{"compound": "tetragonal ordered AlP0.5As0.5", "space_group": "No. 115", "system": "strained +1.8% in shear between [100] and [001]", "method": "PET-MAD-S 1.6 (machine-learned potential)", "energy relative to the unstrained cell [meV/atom]": 1.338, "shear stress [GPa]": 1.061}
{"compound": "B1 TiC", "method": "WC", "density of states within about 0.2 eV of the Fermi level [states/eV per atom]": 0.149}
{"compound": "monoclinic ordered Mg0.5Cd0.25Zn0.25Se", "space_group": "No. 6", "system": "-1% axial strain in the [100] direction", "method": "GGA-PBE", "remark": "without LO-TO splitting", "highest zone-center phonon [cm-1]": 281}
{"compound": "orthorhombic Na2GeO3", "space_group": "No. 36", "system": "biaxial ε_∥ = +3%, (001) plane", "method": "r²SCAN", "electron effective mass [m_e]": 0.43}
{"compound": "tetragonal BaCo2Sb2", "space_group": "No. 129", "method": "GGA-PBE", "largest spin moment on one atom [μB]": 0.880}
{"compound": "In3As2Sb", "space_group": "P1", "method": "DFT-LDA", "volume [Å³/atom]": 29.6}
{"compound": "tetragonal MnRu2Al", "space_group": "No. 139", "system": "biaxial ε_∥ = -1%, (001) plane", "method": "PET-OMat-S (machine-learned potential)", "volume [Å³/atom]": 13.1}
{"compound": "orthorhombic ordered Sn1.5Ge0.5SiN4", "space_group": "No. 44", "method": "mBJ", "calculated smallest direct gap [eV]": 1.910}
{"compound": "cubic Mg", "space_group": "No. 225", "method": "GGA-PBEsol", "elastic Debye temperature [K]": 345.8, "lab value": "Mg (P63/mmc): Debye temperature 406 K"}
{"compound": "R8 Si", "space_group": "R-3", "system": "+1% biaxial strain in the (0001) plane", "method": "RPBE", "calculated band gap [eV]": 0.00, "lab value": "unstrained Si (adamantine, Fd-3m): band gap 1.12 eV (300 K)"}
{"compound": "cubic Ti5SiN8", "space_group": "No. 216", "system": "biaxial ε_∥ = -1%, (001) plane", "method": "GFN1-xTB (tight binding)", "energy relative to the unstrained cell [meV/atom]": 1.621, "mean in-plane stress, positive in tension [GPa]": -2.879}
{"compound": "orthorhombic CoFePt2Ni4", "space_group": "No. 47", "system": "biaxial ε_∥ = +0.8%, (001) plane", "method": "DFT-LDA", "lattice constant a [Å]": 3.609, "lattice constant b [Å]": 3.616, "lattice constant c [Å]": 7.084, "density [g/cm³]": 13.29, "mean distance to the nearest neighbour [Å]": 2.526, "shortest distance from Co to its first shell of neighbours [Å]": 2.523}